Ta3Sb/a-ZrO2 interface by DFT-r2SCAN (remark: a learned potential made the glass) -> work function of the metal surface exposed by separating the interface 4.19 eV, work of separation W_sep without relaxation 1.16 J/m2
Mg(OH)2/MoSi2N4 heterobilayer by r2SCAN+rVV10 -> E_bind 16.0 meV/Å^2, interface spacing 2.27 angstrom, interfacial dipole shift 0.0250 eV
Au(100)/TaSb2(20-1) interface, coincidence cell 2 by r2SCAN+rVV10 -> interfacial work of separation 1.89 J/m2, shortest distance across the interface 2.59 angstrom, work function of the film minus that of the substrate 0.232 eV
CaMg2As2(0001)/CuGaS2(110) interface by r2SCAN+rVV10 -> interfacial work of separation 0.853 J/m2, shortest distance across the interface 2.37 angstrom, interface dipole (ID) -1.70 eV
AlInAs2(112) [zincblende (110)]/MgAl2O4(100) heterostructure, coincidence cell 4 by r2SCAN+rVV10 with HSE06 band edges -> valence band offset ΔEv (positive if lower in the substrate) 2.86 eV, conduction band offset ΔEc (positive if lower in the substrate) -3.01 eV
LiZnN(110)/cubic CdSe(110) interface by r2SCAN+rVV10 -> interfacial work of separation 0.930 J/m2, shortest distance across the interface 2.22 angstrom, interface dipole (ID) -1.15 eV
LiAlSi(100)/Sr2TiO4(001) interface by r2SCAN+rVV10 -> interfacial work of separation 1.49 J/m2, shortest distance across the interface 1.77 angstrom, interface dipole (ID) 2.14 eV
MgAu(110)/Sr2Nb2O7(010) interface by r2SCAN+rVV10 (remark: this method failed a lab check: work of separation) -> interfacial work of separation 0.858 J/m2
HfIr3(100)/Cu2MgSiS4(010) interface by r2SCAN+rVV10 (remark: this method failed a lab check: work of separation) -> interfacial work of separation 1.90 J/m2
kagome Fe3Sn2 (R-3m) by DFT-r2SCAN -> mass density 8.19 g cm⁻³, E_hull (compound itself excluded from the hull) 70 meV/atom, atomisation energy per atom 4.03 eV atom⁻¹, DOS(EF) 0.53 per eV per atom
F-43m YPtSb(100) on Fm-3m NaBr(100) by r2SCAN+rVV10 -> interfacial work of separation 0.386 J/m2, shortest distance across the interface 2.68 angstrom, interface dipole (ID) 0.922 eV
Immm RbO(011) on P63mc ZnO(11-20) by r2SCAN+rVV10 -> interfacial work of separation 0.594 J/m2, shortest distance across the interface 2.00 angstrom, interface dipole (ID) -2.64 eV
Fm-3m Ag(111) on Pnma Ca2GeO4(010), fit 2 by r2SCAN+rVV10 with HSE06 band edges (remark: this method failed a lab check: a barrier's change between two metals on one substrate) -> n-type Schottky barrier 1.70 eV, p-type Schottky barrier 3.76 eV
CoPt(101)/PbO(100) by r2SCAN+rVV10 with HSE06 band edges (remark: this method failed a lab check: a barrier's change between two metals on one substrate) -> n-type Schottky barrier 0.919 eV, p-type Schottky barrier 1.98 eV
ML WSe2 on a Co(10-10) electrode by r2SCAN+rVV10 -> ideal work of separation (unrelaxed) 0.934 J/m2, interfacial separation d_int 2.32 angstrom, WF of the contact 4.86 eV, vacuum-level shift ΔE_vac upon sheet adsorption -0.671 eV
B6As(01-12)/CuGaS2(101) interface by r2SCAN+rVV10 -> interfacial work of separation 1.92 J/m2, shortest distance across the interface 1.84 angstrom, interface dipole (ID) -0.142 eV
NbO(100)/HfGe2(010) interface by r2SCAN+rVV10 -> interfacial work of separation 3.48 J/m2, shortest distance across the interface 2.66 angstrom, work function of the film minus that of the substrate -1.93 eV
Ca3GeO(001)/Mg2Si(110) interface by r2SCAN+rVV10 -> interfacial work of separation 1.19 J/m2, shortest distance across the interface 2.95 angstrom, interface dipole (ID) -1.54 eV
ilmenite-type CaSnO3(10-14)/AlAs(110) heterostructure by r2SCAN+rVV10 with HSE06 band edges -> valence band offset ΔEv (positive if lower in the substrate) -2.95 eV, conduction band offset ΔEc (positive if lower in the substrate) -0.127 eV
Fm-3m Co(100) on Fd-3m ZrMo2(100) by r2SCAN+rVV10 -> interfacial work of separation 4.18 J/m2, shortest distance across the interface 2.43 angstrom, work function of the film minus that of the substrate 0.830 eV
Mo3B2(100)/BaSe3(100) interface by r2SCAN+rVV10 (remark: this method failed a lab check: work of separation) -> interfacial work of separation 2.97 J/m2
FeAl6(111)/AlF3(01-12) by r2SCAN+rVV10 with HSE06 band edges (remark: this method failed a lab check: a barrier's change between two metals on one substrate) -> n-type Schottky barrier 2.52 eV, p-type Schottky barrier 8.23 eV
Ir(111) on TiO2(110) (brookite structure) by r2SCAN+rVV10 -> equilibrium interface separation deq 2.05 angstrom
MgGeAs2(001)/SrS(100) interface by r2SCAN+rVV10 -> interfacial work of separation 0.790 J/m2, shortest distance across the interface 2.32 angstrom, interface dipole (ID) 2.59 eV
body-centered cubic W(110)/AgScO2(01-12) interface, coincidence cell 2 by r2SCAN+rVV10 -> shortest distance across the interface 2.11 angstrom, interface dipole (ID) 1.42 eV
Fm-3m CaO(100) on Cmc21 K2Se3(010) by r2SCAN+rVV10 -> interfacial work of separation 0.437 J/m2, shortest distance across the interface 2.79 angstrom, interface dipole (ID) 0.381 eV
ZnAl2S4(110)/Ge(110) interface by r2SCAN+rVV10 -> interfacial work of separation 1.20 J/m2, shortest distance across the interface 2.29 angstrom, interface dipole (ID) 1.41 eV
BaPd(010)/Si2CN4(100) interface by r2SCAN+rVV10 (remark: this method failed a lab check: work of separation) -> interfacial work of separation 1.47 J/m2
Pd4Se(110)/BaMg2As2(10-11) by r2SCAN+rVV10 with HSE06 band edges (remark: this method failed a lab check: a barrier's change between two metals on one substrate) -> n-type Schottky barrier 1.10 eV, p-type Schottky barrier 0.475 eV
cotunnite-type calcium fluoride by r2SCAN+rVV10 -> shear modulus G 39 GPa, Young modulus 103 GPa; vs experimental value: CaF2 (Fm-3m): Young's modulus = 103 GPa; CaF2 (fluorite, Fm-3m): shear modulus = 44.4 GPa
NdSF(001)/GaAs(110) interface, coincidence cell 2 by r2SCAN+rVV10 -> interfacial work of separation 0.645 J/m2, shortest distance across the interface 2.52 angstrom, interface dipole (ID) -0.245 eV
Al(111)/Mo3Ga(100) interface, coincidence cell 3 by r2SCAN+rVV10 -> interfacial work of separation 4.08 J/m2, shortest distance across the interface 2.58 angstrom, work function of the film minus that of the substrate -0.0777 eV